First-principles data

[RPBE//r²SCAN+rVV10] chlorinated monoclinic HfO2(-111) bearing 2.3 terminal Cl nm⁻² and 6.9 bridging Cl nm⁻², etch step *HfCl3 + HF(g) → *HfCl3-F + H (on 1 O) (HF splitting its H-F bond), surface unit cell of 1.31 nm² (remark: not checked against measurements; includes the strain of a crowded layer): binding energy of the reactant on the surface before reaction (negative if bound) = -0.05 eV, ΔE_rxn (separated reactants → product) = 0.97 eV, energy of the lowest-lying product found for the same dissociation relative to the separated reactants (connectivity may differ from that written) = 0.43 eV
[rev-vdW-DF2 with spin-orbit coupling] parallel two-layer stack with HfS2 (AbC) below and PtS2 (BcA) above, site order bottom to top, uppercase = anion, coherently strained layers (remark: not checked against measurements): calculated bandgap = 0.93 eV
[DFT-r2SCAN] the fcc Cu(111) / C49 HfSi2(001) junction, listed from the bottom up, matched at 19:4 surface cells, strained by up to 1.9%, each crystal's close-packed rows turned from the last one's by 1° (remark: this method missed its lab check; an idealized interface): interfacial work of adhesion, HfSi2 overlayer on Cu = 2.37 J m⁻²
[PBEsol on rescaled r²SCAN geometries] RuAl (ruthenium aluminide) in Pm-3m, No. 221, F_i, most favorable position, F surrounded by 2 Al and 2 Ru atoms, with respect to F in gaseous F2 (remark: not checked against measurements): solution energy without ZPE correction = 1.21 eV, solution energy including r2SCAN zero-point energy = 1.24 eV
[ωB97M-V//ωB97X-D3(BJ)] unimolecular gas-phase decomposition of SiH2(C2H4) to SiH2 + C2H4 (remark: not checked against measurements): bond dissociation energy (BDE) at 0 K = 1.88 eV
[r²SCAN+rVV10] α-Al2O3 (0001), clean surface, ligand transfer O* + CF4 → O-CF3* + F*, which hands F to a top Al atom (originally bonded to 3 O), surface unit cell of 1.37 nm² (remark: other bonds change too): zero-point energy correction to the reaction energy, from separated reactants to product = 0.00 eV
[DFT-r2SCAN] amorphous indium-gallium oxide (1:5 In:Ga), O atom (bonded to 3 Ga; 2.90 Å from the defect) at interstitial H (charge -1; as H on metal; nearest metals Ga at 1.7 Å, Ga at 1.8 Å, Ga at 2.3 Å, Ga at 2.8 Å and In at 3.3 Å) (remark: such values missed their lab check; a learned potential made the glass; usually not the lowest form at this charge): nuclear quadrupole coupling constant C_Q of ¹⁷O = 4.70 MHz, η_Q = 0.34
[r²SCAN+rVV10] P-doped wurtzite GaN (4.17% anion substitution), Ga48P2N46 cell at its equilibrium lattice parameters (remark: not checked against measurements): k_t² = 1.5 %
[B3LYP-D4/C-PCM with no outer waters] [Al(HO2)3(H2O)3] in water, octahedral, singlet, ligand bound by 3 O, protonated at O ×3; ligand, in any protonation state: peroxide: minimum bond distance r(Al–O_lig) = 1.854 angstrom, longest bond length from Al to the ligand's O = 1.878 Å, min. Al–water bond length = 1.969 angstrom, largest Al–O_w bond distance = 1.997 angstrom
[transition-state theory on r²SCAN-D4//PBE0-D3(BJ)] the gas-phase reaction Sb(NMe2)3 + NH3 → Sb(NH2)(NMe2)2 + HNMe2 (remark: not checked against measurements; the barrier from the reactants' complex may be much higher): log10 of the rate per molecule in s⁻¹ at a co-reactant partial pressure of 100 Pa and 200 °C = -4.6, log10 of the rate per molecule in s⁻¹ at a co-reactant partial pressure of 100 Pa and 300 °C = -3.4, log10 of the rate per molecule in s⁻¹ at a co-reactant partial pressure of 100 Pa and 400 °C = -2.5
[RPBE//rev-vdW-DF2] CH2C(C)CH(ads) on CN-precovered Ru(0001) with a CN areal density of 3.9 × 10^14 cm⁻², 1.02 nm² surface supercell (remark: the same calculation in rev-vdW-DF2 missed its lab check on clean surfaces): formation energy (reference species: CH4(g), H2(g)) = 6.07 eV, change in adsorption energy relative to the clean surface (positive = weaker binding) = 0.66 eV
[r²SCAN+rVV10//rev-vdW-DF2] fragmentation of cyclo[C(CH2CH3)(SiH3)CHCHCHCH] into EtCp and SiH3 (all species adsorbed) on the (100) plane of delta-phase Ni2Si (Ni termination, axes ordered b < a < c) (remark: the same calculation in rev-vdW-DF2 missed its lab check; it probably has a faster way to split): forward activation barrier from the adsorbed reactant = 1.23 eV, E_a,app (from the gas-phase reactant) = -2.26 eV
[ωB97M-V//ωB97X-D3(BJ)] gaseous LaH(vinyl), name: hydrido(vinyl)lanthanum (remark: not checked against measurements): first adiabatic ionization energy = 5.11 eV
[r²SCAN+rVV10] Si(111) terminated with 1 ML H (one per top Si atom) and loaded with 2.6 HF/nm², surface unit cell of 1.15 nm² (remark: a rebuilt layer, which a real surface needn't reach): mean Bader charge of added H bonded to 1 Si = -0.67 e, mean H-Si bond length for added H bonded to 1 Si = 1.482 angstrom
[a mean-field microkinetic model on RPBE//rev-vdW-DF2 (worse than guessing on published processes)] thermal-mode ALD Rh on Rh(111) (precursor: Rh(2,4-pentanedionate)(CO)2, co-reactant: B2H6), doses: 10 Pa for 2 s then 100 Pa for 10 s, with 5 s purges, acac: acetylacetonate (remark: this model missed its lab check; the model has no sink for the precursor's carbon, so any that stays limits growth; saturation is unsure, as dense layers rebuild the surface; no growth of Rh, with solid B favoured; that may be false, as this functional puts deposition too far uphill): net number of Rh atoms deposited per unit area per cycle at 200 °C = 0.00 atoms/nm², net number of Rh atoms deposited per unit area per cycle at 300 °C = 0.00 atoms/nm², net number of Rh atoms deposited per unit area per cycle at 400 °C = 0.00 atoms/nm²
[scalar-relativistic CCSD(T)] free pair of neutral zirconium and lead atoms, lowest-energy state found, zero impact parameter, as a function of c.m. collision energy (remark: not checked against measurements): minimum interatomic separation R_min in a collision at 300 eV = 0.993 angstrom, minimum interatomic separation R_min in a collision at 1000 eV = 0.741 angstrom, minimum interatomic separation R_min in a collision at 3000 eV = 0.538 angstrom
[rev-vdW-DF2 with HSE06 band edges] cubic gallium arsenide, Mo_Ga, using elemental reference phases for the atomic chemical potentials (remark: not checked against measurements): formation energy for E_F in the middle of the band gap = 2.88 eV, q minimizing the formation energy E_f(q) at E_F = E_g/2 above the VBM = 1 e
[RPBE ΔSCF on r²SCAN+rVV10 geometries] 0.5 ML O(3-fold hollow)/Mo(110)-(2×1), N atom (in C2H6N; bonded to 2 C, and to 2 Mo of the surface) of reacted Ta(NMe2)5 (split into C8H24N4Ta (on Mo and O) and C2H6N (on Mo)), 0.89 nm⁻² coverage (remark: not checked against measurements; other products may be lower): N 1s BE shift (adsorbate-free surface WF added, ref. avg. of inequivalent N atoms bonded to 2 C and Ta in PDMAT gas) = 0.50 eV
[ωB97X-D3(BJ)] reactant complex of the gas-phase reaction HN(CH3)2 + Si(OCH3)(OSiH3)3 → CH3OH + Si(OSiH3)3(N(CH3)2), singlet; second reactant: a molecular model of a methoxy group; surface modeled: silica: length of the H–N bond that is cleaved in the reaction = 1.01 angstrom, H-N Mayer bond order (bond broken by the reaction) = 0.95, length of the Si–O bond that is cleaved in the reaction = 1.63 angstrom, Si-O Mayer bond order (bond broken by the reaction) = 1.23, H-O bond distance (bond that forms during the reaction) = 2.49 angstrom, H-O MBO (bond formed on reaction) = 0.00
[ωB97M-V//ωB97X-D3(BJ)] gaseous SnI4, name: tin tetraiodide (remark: not checked against measurements; probably a little low, as the bonds to iodine come out too short): vertical electron affinity EA_v = 1.76 eV, vertical photodetachment energy of the anion = 2.97 eV
[DD-RSH-CAM] ceria (CeO2), Sn_Ce (remark: this charge state isn't settled): distance between Sn and its nearest neighbor O in the +4 charge state = 2.01 angstrom, off-centre displacement of the Sn atom at charge +4 = 0.57 angstrom, distance between Sn and its nearest neighbor O in the +3 charge state = 2.06 angstrom, off-centre displacement of the Sn atom at charge +3 = 0.45 angstrom, distance between Sn and its nearest neighbor O in the +2 charge state = 2.08 angstrom, off-centre displacement of the Sn atom at charge +2 = 0.35 angstrom
[scalar-relativistic r²SCAN] free pair of neutral oxygen and lead atoms, lowest-lying electronic state obtained: relative energy E_rel of the second-lowest vs. the lowest electronic configuration found at 0.2 Å = 0.59 eV, relative energy E_rel of the second-lowest vs. the lowest electronic configuration found at 0.25 Å = 0.55 eV, relative energy E_rel of the second-lowest vs. the lowest electronic configuration found at 0.3 Å = 0.40 eV, relative energy E_rel of the second-lowest vs. the lowest electronic configuration found at 0.35 Å = 0.04 eV, relative energy E_rel of the second-lowest vs. the lowest electronic configuration found at 0.6 Å = 0.27 eV, relative energy E_rel of the second-lowest vs. the lowest electronic configuration found at 0.7 Å = 0.83 eV
[HSE06 + Boltzmann transport with a constant mean free path] La2Zn17 in R-3m, No. 166, structure optimized with r2SCAN (remark: not checked against measurements): transverse ordinary magnetoresistance Δρ/ρ_0 (three-axis mean, B × mean free path = 100 T·nm) = 4.2 %, transverse ordinary magnetoresistance Δρ/ρ_0 (three-axis mean, B × mean free path = 1000 T·nm) = 100 %, longitudinal orbital magnetoresistance Δρ/ρ at Bℓ = 100 T nm, averaged over three axes = 2.3 %, longitudinal orbital magnetoresistance Δρ/ρ at Bℓ = 1000 T nm, averaged over three axes = 29 %
[r²SCAN with HSE06 band edges] CaF2 (calcium fluoride) in Fm-3m, No. 225, Mg_i (remark: a lower state may be missing; the guest may have taken a host atom's site; the carriers may be the host's own; such peaks were too low in GaN): free-to-bound emission peak (radiative hole capture, initial q = 0) = 6.11 eV
[r²SCAN on r²SCAN+rVV10 geometries] free-standing (110) slab of polar orthorhombic (Pca21) Hf0.5Zr0.5O2 with 8 cation layers, P ∥ c, alt. Hf/Zr planes, O swapped for NH on both sides, 3 per side per 37 Å² (remark: not checked against measurements; sensitive to the arrangement of H): absolute difference in E_vac between the top and bottom surfaces = 0.00 eV
[DD-RSH-CAM] C-type dysprosium oxide, La_Dy, lattice site of multiplicity 8 and Wyckoff letter a, bonded to 6 O, bond lengths averaging 2.28 Å (remark: this charge state isn't settled): distance between La and its nearest neighbor O in the +2 charge state = 2.27 angstrom, off-centre displacement of the La atom at charge +2 = 0.48 angstrom, distance between La and its nearest neighbor O in the +1 charge state = 2.36 angstrom, off-centre displacement of the La atom at charge +1 = 0.01 angstrom, distance between La and its nearest neighbor O in the 0 charge state = 2.37 angstrom, off-centre displacement of the La atom at charge 0 = 0.00 angstrom
[scalar-relativistic r²SCAN] free pair of neutral copper and niobium atoms, lowest-lying electronic state obtained: E_HOMO at R = 2.2 Å = -4.05 eV
[RPBE//rev-vdW-DF2] reaction HI* + O* → OH* + I* on Al-terminated γ-TiAl(110) (remark: not checked against measurements): ΔE of reaction with adsorbates at infinite separation = -0.56 eV
[r²SCAN-D4/SMD//B3LYP-D4] Ge–H bond-breaking reaction of GeH2(SiH3)–H, a cluster model for SiGe, with OH⁻(aq), 3 more waters included explicitly, 1 mol dm⁻³ etchant, proceeds directly with no adduct (remark: this method missed its lab check; ωB97M-V's barriers for Ge and SiGe are far above those from measured etch rates): Δ‡G at 25 °C (greatest increase from the reactants or any preceding local minimum) = 119.2 kJ/mol, log10 of the reaction rate per bond in 1/s from the Eyring equation at 25 °C with 1 M etchant = -8.1
[LAK on r²SCAN geometries] a-In–Ga–Zn–O with cation ratio In:Ga:Zn = 10:1:1, In atom (bonded to 5 O; to 6 O without the defect; 2.24 Å from the defect) at an O vacancy holding one H (charge -1; as H on metal; the missing O was bonded to 3 In; nearest metals Ga at 1.6 Å, In at 2.1 Å, In at 2.1 Å, In at 2.2 Å and In at 3.9 Å) (remark: such values missed their lab check, which had only other elements; a learned potential made the glass; it may ionize in a larger cell; metals trap two of the electrons, and in HSE06 such forms are almost never as stable as charge +1): quadrupole coupling constant C_Q of ¹¹⁵In = -253 MHz
[harmonic transition-state theory on r²SCAN+rVV10//rev-vdW-DF2] Ti(CH2)* dissociation to Ti* + CH2* over N/Ti-terminated TiN(100) (remark: the same calculation in rev-vdW-DF2 missed its lab check on barriers): lg(k_fwd/s⁻¹) at 200 °C = -10.9, lg(k_fwd/s⁻¹) at 300 °C = -7.1, lg(k_fwd/s⁻¹) at 400 °C = -4.3, log10 of the reverse rate constant in s⁻¹ at 300 °C, per site at unit coverages = 10.8
[ωB97X-D3(BJ)] gaseous CO(OH)2⁺, doublet, cation of: carbonic acid: min. signed Hirshfeld charge on one OH unit = 0.24 e, highest Hirshfeld charge on any OH group = 0.25 e, Hirshfeld charge q(C) = 0.39 e, Hirshfeld charge on the O atom not bonded to H = 0.13 e, lowest spin population on any one OH group from Hirshfeld analysis = 0.02, highest Hirshfeld spin density on any one OH group = 0.06